DFT results

| formula | symmetry | case | functional | remark | result |
|---|---|---|---|---|---|
| clean Si(100)-p(2×2) surface with asymmetric dimers | - | N atom (in C2H6N; bonded to 2 C, and to Si of the surface) of the adsorbed product of the step Ti(NMe2)4 → Ti(NMe2)3* + NMe2*, coverage 0.85 per nm² | PBEsol ΔSCF on r2SCAN+rVV10 geometries | its lab check passed, but had no case like this; the product may have lower forms | N 1s binding energy (referenced to the vacuum level of the adsorbate-free surface, calibrated to one measured line) 403.41 eV |
| bare Co(0001) | - | C atom (in C2H6Al; bonded to 3 H and Al; C-Al 1.95 Å) of the adsorbed product of the step AlHMe2 → AlMe2* + H*, coverage 1.19 per nm² | r2SCAN+rVV10 | the product may have lower forms | C–H bond length 1.09 Å; height along the surface normal, measured from the adsorbate-free slab's topmost heavy atom 3.6 Å |
| SiH3(NMe2) adsorbed on Cu(100), with half a layer of Cl in fourfold hollows (c(2×2)) | - | coverage 0.99 per nm², intact | r2SCAN+rVV10 | - | E_def(surface) 0.00 eV; energy cost of distorting the adsorbate from its free geometry to its adsorbed geometry 0.01 eV; interaction energy of the deformed adsorbate and surface -0.39 eV; dispersion component of the adsorption energy from the nonlocal correlation functional -0.29 eV |
| 4H-SiC | P63mc | Al on Si's site next to vanadium (V, which isn't a vacancy) on Si's site, in its lowest form at each charge | DD-r2SCAN | not checked against measurements | V_rel (q = 0) 5.4 Å³; slope of the defect formation energy versus biaxial strain in the (001) plane (tensile positive) for charge state 0 -180 meV/%; dE_f/dε for uniaxial stress ∥ [100] (ε > 0 in tension, q = 0, min. over orientations) -77 meV/%; maximum ∂E_form/∂ε over orientations, uniaxial tension along [100] with lateral relaxation, charge state 0 -69 meV/% |